r2SCAN+rVV10 + transition-state theory with a kT/h prefactor gives oxygen vacancy near the a-ZrO$_2$/a-SiO$_2$ interface (5.4 Å into the amorphous SiO2 from interface 1, total charge 0, reaction: Si-Si + H2 → Si-H + H-Si) (remark: one path at one site in one model; may include a change elsewhere in the stack; not checked against measurements) a log10 of the forward rate constant (s⁻¹) from the ZPE-corrected barrier at 125 °C of -16.9, a log10 of the forward rate constant (s⁻¹) from the ZPE-corrected barrier at 400 °C of -4.5, a log10 of the ZPE-corrected reverse rate constant in s⁻¹ at 125 °C of -14.4 and a log10 of the ZPE-corrected reverse rate constant in s⁻¹ at 400 °C of -3.0. hybrid DFT (HSE06) gives Na$_{i}$ migration in diamond cubic silicon (space group Fd$\bar{3}$m, cubic) (path: the lowest for long-range travel, charge +1) a migration energy of 1.19 eV.